{"formula": "LiInS", "sg": "Cmcm", "xc": "HSE06 hybrid DFT", "electron effective mass [electron masses]": 0.13}